{"formula": "Ni5CoSe12", "sg": "C2/m, No. 12", "xc": "r²SCAN+rVV10", "Bader volume averaged over Ni sites [Å3]": 10.3, "Bader volume averaged over Co sites [Å3]": 10.2, "Bader volume averaged over Se sites [Å3]": 22.8}
{"formula": "Mg3ZrCu8", "sg": "P3m1", "xc": "DFT-r2SCAN", "formation energy per atom [eV per atom]": -0.14}
{"formula": "LaRhAl", "sg": "Pnma, No. 62", "xc": "DFT-r2SCAN", "lanthanum 5d density of states at the Fermi energy per eV per lanthanum atom": 0.68, "lanthanum 4f density of states at the Fermi energy per eV per lanthanum atom": 0.077, "rhodium 4d density of states at the Fermi energy per eV per rhodium atom": 0.30, "aluminum 3p density of states at the Fermi energy per eV per aluminum atom": 0.47}
{"formula": "Sc5Sn2Bi", "sg": "I4/mcm", "xc": "DFT-r2SCAN", "zz component of the Sn electric-field-gradient tensor in its principal axis system [×10²¹ V/m²]": 10.6, "EFG asymmetry (Sn)": 0.58, "zz component of the Bi electric-field-gradient tensor in its principal axis system [×10²¹ V/m²]": 1.70, "EFG asymmetry (Bi)": 0.00, "magnitude of e²qQ/h at the Bi site [MHz]": 17.4, "position of the highest-frequency peak in the bismuth NQR spectrum [MHz]": 2.89}
{"formula": "Sc3ZnAl3Ge2", "sg": "P-62m", "xc": "DFT-r2SCAN", "reflectance trough wavelength [nm]": 420, "reflectance at the dip [%]": 50}
{"formula": "PbSn3S4", "sg": "Pm, No. 6", "xc": "r²SCAN+rVV10", "calculated min. direct gap [eV]": 0.86, "calculated E_gap with SO coupling [eV]": 0.46}
{"formula": "YHgPb2", "sg": "P4/mmm, No. 123", "xc": "DFT-r2SCAN", "C_abs/V of a small sphere in water (400–700 nm) [μm²/μm³]": 15, "C_abs/V of a small sphere in water (700–1350 nm) [μm²/μm³]": 3.4}
{"formula": "Sc4CON2", "sg": "I4/mmm, No. 139", "xc": "DFT-r2SCAN", "C11 [GPa]": 397, "C12 [GPa]": 97.9, "C13 [GPa]": 98.8, "C33 [GPa]": 370, "C44 [GPa]": 162, "C66 [GPa]": 168}
{"formula": "Na2EuF6", "sg": "Amm2, No. 38", "xc": "DFT-r2SCAN", "energy above the ground-state hull [meV/atom]": 38, "atomisation energy per atom [eV per atom]": 4.15, "crystal density [g/cm3]": 4.73}
{"formula": "BaHfSe2S", "sg": "P4/mmm", "xc": "r²SCAN+rVV10", "zz component of the Ba electric-field-gradient tensor in its principal axis system [×10²¹ V/m²]": -0.49, "EFG asymmetry (Ba)": 0.00, "magnitude of e²qQ/h at the Ba site [MHz]": 2.78, "position of the highest-frequency peak in the barium NQR spectrum [MHz]": 1.39, "zz component of the Hf electric-field-gradient tensor in its principal axis system [×10²¹ V/m²]": -14.4, "EFG asymmetry (Hf)": 0.00}
{"formula": "Ba3Ga2As4", "sg": "C2/m, No. 12", "xc": "r²SCAN+rVV10", "formation energy per atom [eV per atom]": -1.02}
{"formula": "CsGa(SeO3)2", "sg": "C2/m, No. 12", "xc": "r²SCAN shifted to the HSE06 gap", "direct absorption edge (α = 1 μm⁻¹) [eV]": 5.87, "calculated absorption edge offset above E_g [eV]": 0.08, "direct absorption edge (α = 10 μm⁻¹) [eV]": 6.08, "direct optical absorption coefficient α at λ = 589 nm [per μm]": 0.00, "ideal PCE at 0.5 μm absorber thickness (direct transitions only) [%]": 0.0}
{"formula": "YMg30VO32", "sg": "P4/mmm, No. 123", "xc": "r²SCAN+U", "DOS(E_F) [per eV per atom]": 0.027}
{"formula": "Ba2Sr2In", "sg": "I4/mmm, No. 139", "xc": "DFT-r2SCAN", "volume scaling exponent of the magnetic moment": 1.32, "bulk modulus of elasticity [GPa]": 13.0}
{"formula": "Dy3Rh3Ga8", "sg": "Immm, No. 71", "xc": "DFT-r2SCAN", "average imaginary part of the interband relative permittivity (800–2500 nm)": 34}
{"formula": "YRh4Ga3", "sg": "R-3m", "xc": "DFT-r2SCAN", "C_abs/V of a small sphere in water (400–700 nm) [μm²/μm³]": 14, "C_abs/V of a small sphere in water (700–1350 nm) [μm²/μm³]": 4.9}